According to r2SCAN+rVV10, the random-alloy phase of Cu2Ge0.267Sn0.733Te3 in #44 has an atomic volume of 27.7 A^3/atom.
According to r2SCAN+rVV10, an electron trapped by its own lattice distortion in ordered Hg0.25Cd0.75Te in #115 (remark: no self-trapped carrier was found) has an E_trap of 0.00 eV.